DFT results

Compound; Symmetry; System; Method; Remark; ⁶⁹Ga quadrupole coupling constant [MHz]; net spin within the atom's Voronoi cell [electrons]
wurtzite GaN; P63mc; As on N's site next to F on N's site, charge +1, spin 1/2, about C1 symmetry, nucleus: Ga with 3 N at 1.92 to 1.94 Å, 2.9 Å from the atom with the most spin; PBEsol on HSE06 geometries; this charge is never the stable one; 59.8; 0.142